Calculated properties

- Rh in Fm-3m, stretched along [211], otherwise unconstrained: DFT-r2SCAN (remark: run without spin, though a magnetic state lies lower at the highest stress) length of the most stretched Rh–Rh bond at 0% tensile strain 2.687 Å, length of the most stretched Rh–Rh bond at 1% tensile strain 2.705 Å, length of the most stretched Rh–Rh bond at 2.5% tensile strain 2.733 Å, length of the most stretched Rh–Rh bond at 5% tensile strain 2.781 Å, length of the most stretched Rh–Rh bond at 7.5% tensile strain 2.829 Å
- Rh2Si in Pnma, Co2Si-type phase, cell edges b < a < c, stretched along [010] with zero transverse and shear stresses: DFT-r2SCAN length of the most stretched Rh–Rh bond at 0% tensile strain 2.810 Å, length of the most stretched Rh–Rh bond at 1% tensile strain 2.822 Å, length of the most stretched Rh–Rh bond at 2.5% tensile strain 2.842 Å, length of the most stretched Rh–Rh bond at 5% tensile strain 2.882 Å, length of the most stretched Rh–Rh bond at 7.5% tensile strain 2.929 Å, length of the most stretched Rh–Rh bond at 10% tensile strain 2.989 Å